Calculated properties

According to r2SCAN+rVV10, Ti2O3(SO4) [No. 66] has a net magnetic moment μ of 0.00 Bohr magnetons per atom.